DFT results

- CuMg₂O₃ [Immm, #71]: r2SCAN+U heat of formation -2.24 eV per atom
- LaSbTe3 [P21/m]: r2SCAN+rVV10 density 6.75 g/cm^3, E_hull (compound itself excluded from the hull) 99 meV atom⁻¹, E_coh 3.84 eV per atom, Fermi-level density of states 0.22 per eV per atom
- SiSe2 [Ibam]: diffusion Monte Carlo on cohesion (with LDA's fixed nodes) diffusion Monte Carlo cohesive energy 3.80 eV per atom [experimental value: SiSe2 (phase not stated): cohesive energy = 3.61 eV per atom (heats of formation)]
- La₂PtGe₂ [I4₁/amd, #141]: GGA-PBEsol magnetic moment 0.00 μB/atom
- RuSiO₅ [C2/c, #15]: r2SCAN+rVV10 density 4.06 g/cm^3, E_hull (compound itself excluded from the hull) 238 meV atom⁻¹, E_coh 5.29 eV per atom, Fermi-level density of states 0.35 per eV per atom
- FeTa₃O₆F₆ [P-1, #2]: r²SCAN V/N 14.3 Å³ per atom
- ScFeAl₂ [Cmcm, #63]: r²SCAN (remark: the magnetic order is undecided) largest site-resolved magnetic moment 2.34 μB, saturation magnetisation μ_0M_s 0.00 T, absolute DOS spin polarization at E_F 0.00 %, magnetic energy difference ΔE = E_other − E_FM (lowest-energy other order) -4 meV per magnetic atom
- CsFeO₂ [I-42d, #122]: r2SCAN+U density 4.94 g/cm^3